Computed values

At the DFT-HSE06 level, P21/c monoclinic ZrO2 with cation-site Sc (6.25%) and anion-site H (3.12%) (stress-free, one quasi-random Zr30Sc2O62H2 cell) (remark: not checked against measurements) shows an orientationally averaged ε_∞ of 4.50.